compound & symmetry & method & result \\
\hline
Mg2Hg3SeTe4 & Immm & r²SCAN & density 7.721 g/cm³; mean distance to the nearest neighbour 2.918 Å; lattice constant a 4.150 Å; lattice constant b 5.998 Å; lattice constant c 21.42 Å; mean distance from the Mg site to its 6 nearest neighbours 2.936 Å \\
MnCoLi2 & P4/mmm & PBEsol & density 4.382 g/cm³; mean distance to the nearest neighbour 2.373 Å; lattice constant a 3.356 Å; lattice constant c 4.298 Å \\